Simulation summary

A15 V$_3$Pt in #223, ε_[110] = -1.5%, uniaxial / CHGNet 0.3.0 (machine-learned potential) / ΔE vs. the undeformed cell: 0.080 meV/atom / σ (uniaxial, tension positive): -0.124 GPa
rhombohedral Pb$_3$SnSTe$_3$ in #160, ε_[0001] = -2%, uniaxial / r²SCAN / ΔE vs. the undeformed cell: 1.742 meV/atom / σ (uniaxial, tension positive): -0.786 GPa
trigonal B$_2$Al$_4$AsSb$_5$ in #156, under +6.75% shear between [0001] and [1-100] / r²SCAN / ΔE vs. the undeformed cell: 11.83 meV/atom / shear stress: 2.252 GPa
tetragonal Ag$_2$HgSnS$_4$ in #121, ε_[001] = -1%, uniaxial / vdW-DF2 / ΔE vs. the undeformed cell: 0.185 meV/atom / σ (uniaxial, tension positive): -0.195 GPa
tetragonal Cu$_2$CaGeTe$_4$ in #121, -1.6% equibiaxial strain in (100) / LDA / ΔE vs. the undeformed cell: 1.330 meV/atom / average in-plane normal stress (+ tensile, − compressive): -0.449 GPa
trigonal ordered Sn$_{0.25}$Si$_{0.25}$Ge$_{0.5}$ in #156, +3% equibiaxial strain in (0001) / GFN1-xTB (tight binding) / ΔE vs. the undeformed cell: 16.37 meV/atom / average in-plane normal stress (+ tensile, − compressive): 3.262 GPa
half-Heusler YPdSb in #216, -1.2% equibiaxial strain in (001) / LDA / ΔE vs. the undeformed cell: 3.651 meV/atom / average in-plane normal stress (+ tensile, − compressive): -2.217 GPa
cubic C in #227, ε_[111] = +1.2%, uniaxial / GGA-PBEsol / ΔE vs. the undeformed cell: 2.758 meV/atom / σ (uniaxial, tension positive): 14.02 GPa
orthorhombic CaMg$_2$CdO$_4$ in #65, +1.5% equibiaxial strain in (001) / GGA-PBEsol / ΔE vs. the undeformed cell: 4.346 meV/atom / average in-plane normal stress (+ tensile, − compressive): 3.934 GPa
monoclinic OsRuFe$_2$P$_8$ in #12, ε_[001] = -1%, uniaxial / SevenNet-0+D3(BJ) (machine-learned potential) / ΔE vs. the undeformed cell: 0.905 meV/atom / σ (uniaxial, tension positive): -2.116 GPa
alpha-ZnP2 in P43212, +3% biaxial strain in the (001) plane / PET-OMat-S (machine-learned potential) / ΔE vs. the undeformed cell: 14.18 meV/atom / average in-plane normal stress (+ tensile, − compressive): 3.567 GPa
triclinic Cd$_4$Zn$_2$Se$_2$Te$_3$S in #1, +2% biaxial strain parallel to (100), zero out-of-plane strain / MACE-MPA-0 (machine-learned potential) / ΔE vs. the undeformed cell: 7.116 meV/atom / average in-plane normal stress (+ tensile, − compressive): 1.808 GPa
tetragonal Ta$_3$Pd$_2$ in #139, +1% equibiaxial strain in (001) / r²SCAN (remark: doubtful) / ΔE vs. the undeformed cell: 2.918 meV/atom
monoclinic Cu$_2$ZnSiS$_4$ in #7, ε_[100] = +2%, uniaxial / GGA-PBEsol / ΔE vs. the undeformed cell: 3.242 meV/atom / σ (uniaxial, tension positive): 2.952 GPa
rhombohedral ordered In$_{0.6}$Ga$_{0.4}$As$_{0.2}$Sb$_{0.8}$ in #160, -2.25% strain along the [0001] axis, no transverse cell relaxation / PET-OMAD-S (machine-learned potential) / ΔE vs. the undeformed cell: 4.299 meV/atom / σ (uniaxial, tension positive): -2.029 GPa
Ga4BAs5 in R3m, -0.5% uniaxial strain along [11-20] / MACE-MPA-0 (machine-learned potential) / ΔE vs. the undeformed cell: 0.162 meV/atom / σ (uniaxial, tension positive): -0.476 GPa